Computed values

r²SCAN+rVV10 predicts that Cmcm YGe(001) on Fm-3m NaCl(100) (remark: this method failed a lab check: work of separation) has a work of separation of 0.386 J m⁻².
r²SCAN+rVV10 predicts that Pm-3m KZnF3(100) on F-43m SiGe(110), fit 2 has a work of separation of 1.00 J m⁻², a smallest cross-interface atomic separation of 1.64 Å and an interface dipole of -0.224 eV.
r²SCAN+rVV10 predicts that TiAlN₂ (110) [rock salt (100)]/TiN (100), lattice match 2 has a work of separation of 3.65 J m⁻², a smallest cross-interface atomic separation of 1.97 Å and a contact potential difference Φ(TiAlN₂) − Φ(TiN) of -0.310 eV.
r²SCAN+rVV10 predicts that W (110) deposited on N-ended tungsten carbide-structured TaN (0001) has a work of separation of 5.77 J m⁻², a work of adhesion (capped at twice the metal surface energy) of 5.77 J m⁻², a contact angle θ of 61.7 ° and an interface spacing of 1.52 Å.
r²SCAN+rVV10 gives Ti₂GaN (0001)/MgO (100) (remark: this method failed a lab check: work of separation) a work of separation of 0.832 J m⁻².
r²SCAN+rVV10 gives RuO₂ (110)/Pd (100) a work of separation of 2.05 J m⁻², a smallest cross-interface atomic separation of 1.93 Å and a contact potential difference Φ(RuO₂) − Φ(Pd) of 0.313 eV.
r²SCAN+rVV10 predicts that MgBr₂ (0001)/Na₂S (111) has a work of separation of 0.165 J m⁻², a smallest cross-interface atomic separation of 3.05 Å and an interface dipole of -0.153 eV.
r²SCAN+rVV10 predicts that Cu (111)/Co₂MnSi (111) has a work of separation of 3.76 J m⁻², a smallest cross-interface atomic separation of 2.32 Å and a contact potential difference Φ(Cu) − Φ(Co₂MnSi) of 0.877 eV.
r²SCAN+rVV10 predicts that RbO (011)/Bi₂Te₂S (0001) has a work of separation of 0.356 J m⁻², a smallest cross-interface atomic separation of 3.71 Å and an interface dipole of -2.52 eV.
r²SCAN+rVV10 gives Ir(001) on TiO2-ended BaTiO3(001) (cubic perovskite structure) (remark: this method failed a lab check: a work of adhesion's change between two substrates) a work of separation of 1.88 J m⁻², a work of adhesion (capped at twice the metal surface energy) of 1.88 J m⁻² and a contact angle θ of 118 °.
r²SCAN+rVV10 gives TiSi₂ (111) [Fddd]/InF₃ (011̄2) (remark: this method failed a lab check: work of separation) a work of separation of 0.535 J m⁻².
r²SCAN+rVV10 predicts that hexagonal MoS₂ (0001)/SiC₂N₄ (111) has a work of separation of 0.0561 J m⁻², a smallest cross-interface atomic separation of 2.30 Å and an interface dipole of -0.743 eV.
r²SCAN+rVV10 gives NaBr (100)/CuAlTe₂ (110), lattice match 2 a work of separation of 0.254 J m⁻², a smallest cross-interface atomic separation of 2.49 Å and an interface dipole of -1.67 eV.
r²SCAN+rVV10 predicts that ZnGeN₂ (100)/4H SiC (101̄0), lattice match 2 has a work of separation of 3.08 J m⁻², a smallest cross-interface atomic separation of 1.65 Å and an interface dipole of 0.111 eV.
r²SCAN+rVV10 predicts that P42/mnm MgF2(110) on Pbca ZnSb(001) has a work of separation of 0.451 J m⁻², a smallest cross-interface atomic separation of 2.19 Å and an interface dipole of 0.189 eV.
r²SCAN+rVV10 gives Mg (0001)/Co₂FeAl (111) a work of separation of 2.79 J m⁻², a smallest cross-interface atomic separation of 2.53 Å and a contact potential difference Φ(Mg) − Φ(Co₂FeAl) of -0.204 eV.